First-principles data

Within AM05, OTe2Y2 in P-6m2 (-2% [0001] uniaxial strain) is found to have a computed minimum direct energy gap of 1.055 eV.